Simulation summary

Q: What does DFT (PBE) give for NiAs-type PtSn(10-10) (P6<sub>3</sub>/mmc) (14.3 Å thick layer) (remark: doubtful: it includes the strain energy of another functional's geometry)?
A: The surface energy is 0.9 J/m².

Q: What does AM05 give for SnGe<sub>2</sub>Se<sub>3</sub>(11-20) (P3m1) (6.0 Å thick layer)?
A: The electron affinity is 4.0 eV.

Task: estimate the rev-vdW-DF2 result for a 2D sheet of ordered InTe<sub>0.5</sub>Se<sub>0.5</sub> (P3m1) (1 monolayer).
Answer: cleavage energy 0.3 J/m²

Task: estimate the DFT (PBEsol) result for ordered Sb<sub>2</sub>Se<sub>1.5</sub>Te<sub>1.5</sub> (C2/m).
Answer: volume 29 Å³ per atom

Task: estimate the MACE-MPA-0+D3(BJ) (machine-learned potential) result for a neutral Zr-on-Sr antisite in Sr2ZrTiO6 (I4/m) (40-atom cell, from the pure elements).
Answer: formation energy 1.7 eV

Task: estimate the DFT (PBE) result for a thin film exposing the (111) face of CaCl<sub>2</sub> (thickness ≈ 8 Å).
Answer: ionization energy 7.5 eV

Q: What does r2SCAN+D3(BJ) give for Zn substituting for Ga (site 2 of 4) in Ga4Se3S (P3m1) (1 in 16) (remark: doubtful: the moment doesn't fit the electron count, so bands are partly filled on this k-mesh)?
A: The calculated widest gap near the Fermi level is 1.137 eV and the calculated gap between filled and empty levels is 0.000 eV.

Q: What does SevenNet-l3i5 (machine-learned potential) give for SnSi<sub>5</sub>C<sub>6</sub> (P31m)?
A: The shear modulus (Hill average) is 118.8 GPa, the Young's modulus (Hill average) is 297.0 GPa, the elastic constant C11 is 373.3 GPa, the elastic constant C12 is 144.0 GPa, the elastic constant C13 is 81.60 GPa and the elastic constant C33 is 423.2 GPa.

Q: What does PBE+D2 give for Ca<sub>6</sub>SnGeO<sub>2</sub> (Fm-3m) (remark: doubtful: it includes the strain energy of another functional's geometry)?
A: The energy of mixing from Ca3SnO and Ca3GeO in the Pm-3m structure is 6.337 meV/atom.

Q: What does r2SCAN+rVV10 give for IrPtGe<sub>2</sub>(100) (Pmn2<sub>1</sub>) (7.4 Å thick layer)?
A: The density of states within about 0.2 eV of the Fermi level is 0.515 states/eV per atom.

Q: What does DFT (PBE) give for ZrTiNbN<sub>3</sub>(010) (Imm2) (8.8 Å thick layer) (remark: doubtful: it includes the strain energy of another functional's geometry)?
A: The surface energy is 1.2 J/m².

Task: estimate the DFT-LDA result for the (110) surface of BeZnO2 (I-42d) (4.5 Å film).
Answer: ionization energy 6.6 eV

Q: What does DFT (PBE) give for VMnP(100) (P4/nmm) (8.7 Å thick layer) (remark: doubtful)?
A: The magnetic moment is 0.5 μB per atom.

Q: What does r2SCAN+D4 give for rosiaite-type CaSb<sub>2</sub>O<sub>6</sub>(11-20) (10.6 Å thick layer)?
A: The ionization energy is 7.5 eV.

Q: What does r2SCAN meta-GGA give for the (100) surface of FeB-type TiSi (Pnma) (9.8 Å film)?
A: The work function is 2.9 eV.

Q: What does PET-OMAD-S (machine-learned potential) give for In<sub>4</sub>AlP<sub>2</sub>As<sub>3</sub> (C2)?
A: The formation energy is -0.3 eV per atom.

Q: What does PBE+U give for rutile VO<sub>2</sub>(001) (P4<sub>2</sub>/mnm) (7.0 Å thick layer) (remark: doubtful)?
A: The electron affinity is 4.8 eV.

Task: estimate the DFT (PBE) result for NaCl-type InP(001) (16.4 Å thick layer).
Answer: calculated band gap 0.0 eV
Experiment gives bulk InP (sphalerite, F-43m) a band gap of 1.35 eV (at Γ).

Task: estimate the MACE-MPA-0 (machine-learned potential) result for the (11-20) surface of Al5P3As2 (R3m) (3.9 Å film).
Answer: surface energy 0.7 J/m²

Q: What does DFT (PBE) give for chalcopyrite MgSiAs<sub>2</sub>(110) (6.3 Å thick layer)?
A: The surface energy is 0.6 J/m².

Task: estimate the WC result for the point defect Bi<sub>Se</sub> (site 2 of 2) in ordered CdS<sub>0.6</sub>Se<sub>0.4</sub> (Cm) (Bi doping level: 25%).
Answer: calculated gap between filled and empty levels 0.000 eV

Task: estimate the DFT (PBEsol) result for TiNiGe<sub>2</sub>(100) (Pmn2<sub>1</sub>) (3.9 Å thick layer).
Answer: surface energy 1.3 J/m²

Task: estimate the DFT (PBE) result for the point defect Au<sub>i</sub><sup>0</sup> in L12 PdAu<sub>3</sub> (32-atom simulation cell).
Answer: density of states within about 0.4 eV of the Fermi level 0.355 states/eV per atom

Task: estimate the PBE+D3 result for InGa<sub>2</sub>Al<sub>2</sub>P<sub>5</sub> (Imm2).
Answer: hole mass (harmonic mean over directions) 0.287 m_e

Task: estimate the DFT (PBEsol) result for hexagonal Ag<sub>2</sub>O(11-20) (6.2 Å thick layer).
Answer: work function 5.0 eV

Q: What does optB88-vdW give for the point defect As<sub>Si</sub> (next to 6 Li, 1 Si and 3 Zn) in Li<sub>2</sub>ZnSi<sub>3</sub> (Cm) (1-in-12 replacement) (remark: doubtful: it includes the strain energy of another functional's geometry)?
A: The substitution energy is -0.5 eV.

Task: estimate the SevenNet-l3i5+D3(BJ) (machine-learned potential) result for a 2D sheet of HfSnPt<sub>2</sub>S<sub>8</sub>.
Answer: energy of mixing from HfPtS4 and SnPtS4 as such sheets 6.332 meV/atom

Q: What does r2SCAN meta-GGA give for RbO(100) (Immm) (8.3 Å thick layer)?
A: The calculated band gap is 1.5 eV.

Q: What does DFT (PBEsol) give for a (001)-oriented surface of galena (PbS) (Fm-3m) (9.0 Å thick layer)?
A: The ionization energy is 4.4 eV.
Experimentally, PbS (Fm-3m) has an ionisation energy of 5 eV (photoemission threshold).

Task: estimate the DFT (PBE) result for ordered PbS<sub>0.4</sub>Se<sub>0.6</sub>(110) (C2/m) (4.1 Å thick layer).
Answer: calculated smallest direct gap 0.767 eV

Task: estimate the DFT (PBE) result for ordered Al<sub>0.5</sub>Ga<sub>0.5</sub>P (Cm) (remark: doubtful: it includes the strain energy of another functional's geometry).
Answer: formation energy -0.5 eV per atom

Q: What does DFT-LDA give for the point defect Sb<sub>Sn</sub> in ordered Sn<sub>0.25</sub>Si<sub>0.25</sub>Ge<sub>0.5</sub> (P3m1) ((0001)-oriented, in-plane biaxial strain of +2%, 1 of 9 sites doped) (remark: doubtful)?
A: The density of states within about 0.4 eV of the Fermi level is 0.153 states/eV per atom.